Simulation summary

* NbCuAl₂ [P4/mmm], neutral N at an interstitial site (Nᵢ), supercell of 32 atoms: BEEF-vdW DOS near E_F (about ±0.4 eV) 0.307 states/eV per atom